DFT (r2SCAN) predicts that the Nb_In defect in a-In2O3 (site average, Fermi energy at the valence-band edge, relative to body-centred cubic niobium and tetragonal indium) (remark: the same calculation in HSE06 failed its lab check; a learned potential made the glass) has a formation energy of the +2 charge state of -6.50 eV.

DFT (r2SCAN) predicts that the Cu_i defect in a-Y2O3 (site-averaged, E_F at VBM, μ_Cu from fcc Cu) (remark: the same calculation in HSE06 failed its lab check; a learned potential made the glass) has a formation energy of the +3 charge state of -2.39 eV, a formation energy of the +2 charge state of -2.27 eV, a formation energy of the +1 charge state of -1.25 eV, a formation energy of the 0 charge state of 2.29 eV and a formation energy of the -1 charge state of 5.23 eV.

DFT (r2SCAN) gives H on N's site in amorphous Si4O5N2 (mean over sites, Fermi level at the valence band's top, against H2 molecules and N2 molecules) (remark: the same calculation in HSE06 failed its lab check in oxides; a learned potential made the glass; a lower structure may be missing) a formation energy of the +2 charge state of 1.13 eV, a formation energy of the +1 charge state of 2.48 eV, a formation energy of the 0 charge state of 3.51 eV and a formation energy of the -1 charge state of 7.04 eV.

DFT (r2SCAN) predicts that the Nb_In defect in a-InGaZnO4 (site average, Fermi energy at the valence-band edge, relative to body-centred cubic niobium and tetragonal indium) (remark: the same calculation in HSE06 failed its lab check; a learned potential made the glass) has a formation energy of the +2 charge state of -6.21 eV.

DFT (r2SCAN) gives the Sb_Hf defect in a-Al2HfO5 (site-mean value, ε_F = 0 at VBM, reference phases: antimony (rhombohedral), hafnium (hcp)) (remark: the same calculation in HSE06 failed its lab check; a learned potential made the glass) a formation energy of the +1 charge state of 5.63 eV, a formation energy of the 0 charge state of 7.93 eV and a formation energy of the -1 charge state of 9.70 eV.

DFT (r2SCAN) gives the Cd_Ga defect in a-Ga2O3 (average over sites, Fermi level at the valence band maximum, relative to bulk hcp Cd and bulk α-Ga) (remark: the same calculation in HSE06 failed its lab check; a learned potential made the glass) a formation energy of the 0 charge state of 3.93 eV and a formation energy of the -1 charge state of 4.51 eV.

DFT (r2SCAN) predicts that the H_i defect in a-TiO2 (averaged over sites, E_F = E_VBM, relative to H2 molecules) (remark: the same calculation in HSE06 failed its lab check; a learned potential made the glass) has a formation energy of the +1 charge state of -2.83 eV, a formation energy of the 0 charge state of 0.16 eV and a formation energy of the -1 charge state of 3.21 eV.

DFT (r2SCAN) predicts that the P_Si defect in a-Si2N2O (average over sites, Fermi level at the valence band maximum, elemental references black phosphorus and silicon) (remark: the same calculation in HSE06 failed its lab check in oxides; a learned potential made the glass) has a formation energy of the +1 charge state of 0.97 eV, a formation energy of the 0 charge state of 3.52 eV and a formation energy of the -1 charge state of 5.68 eV.